crystal & symmetry & system & functional & energy relative to the unstrained cell [meV/atom] & shear stress [GPa] \\
\hline
Ga5 In1 P6 & P3m1 & +1.8% shear strain between [1-100] and [11-20] & PET-OMat-S (machine-learned potential) & 0.922 & 0.763 \\